Computed values

Sc3PdGaSn in #139 was studied in rev-vdW-DF2 (remark: doubtful: it includes the strain energy of another functional's geometry), where its ΔHf equals -0.67 eV atom⁻¹. NbV3N5 in #8 was studied in PET-MAD-S 1.6 (machine-learned potential), where its ΔHf equals -1.17 eV atom⁻¹.